Simulation summary

crystal	functional	remark	result
O adatom on Au(111)	r2SCAN+rVV10	this method missed its lab check on barriers	E_d (hopping, easiest direction) 0.520 eV
a single Zr adatom on monolayer MoTe2	rev-vdW-DF2	the same calculation in r2SCAN+rVV10 missed its lab check on barriers; a closer site of lower spin may have been missed	E_d (hopping, easiest direction) 0.470 eV
a single Cr adatom on bare InAs(110)	PBEsol	the same calculation in r2SCAN+rVV10 missed its lab check on barriers; the adatom is metastable, as it's lower once it enters or rearranges the surface; it may sink or react before it hops; it lies within the top layers, so is no ordinary adatom	E_d (hopping, easiest direction) 0.473 eV
isolated Ru adatom on a 1T-PtSe2 monolayer	PBEsol	the same calculation in r2SCAN+rVV10 missed its lab check on barriers	E_d (hopping, easiest direction) 0.925 eV
lone Au adatom on W-terminated WC(0001) with nothing else adsorbed	rev-vdW-DF2	the same calculation in r2SCAN+rVV10 missed its lab check on barriers	E_d (hopping, easiest direction) 0.252 eV
Co_1 on clean TaC(100)	RPBE	the same calculation in r2SCAN+rVV10 missed its lab check on barriers; functionals disagree on its spin	E_d (hopping, easiest direction) 0.135 eV
W/Ti(0001) (single adatom, 1.5% biaxial compression)	RPBE	not checked against measurements; functionals disagree on its spin	E_d (hopping, easiest direction) 0.141 eV
isolated Co adatom on Mo(110) whose top layer contains Mg at a fraction of 1/4	PBEsol	not checked against measurements; functionals disagree on its spin; the added element's arrangement is assumed	E_d (hopping, easiest direction) 1.333 eV
a single Ga adatom on TiN(111), with a full layer of O in the places of the next N	r2SCAN+rVV10	this method missed its lab check on barriers; an idealized termination	E_d (hopping, easiest direction) 0.054 eV
isolated Co adatom on Cu(111) whose top layer contains Sb at a fraction of 1/4	RPBE	not checked against measurements; the added element's arrangement is assumed	E_d (hopping, easiest direction) 0.270 eV; energy barrier for the exchange mechanism with a surface atom 0.468 eV
isolated Na adatom on F-passivated Si(111) with one F per top-layer Si atom	rev-vdW-DF2	the same calculation in r2SCAN+rVV10 missed its lab check on barriers; an idealized termination	E_d (hopping, easiest direction) 0.180 eV
single Ta adatom on one-layer WS2	PBEsol	the same calculation in r2SCAN+rVV10 missed its lab check on barriers; a closer site of lower spin may have been missed; the adatom is metastable, as it's lower once it enters or rearranges the surface	E_d (hopping, easiest direction) 0.863 eV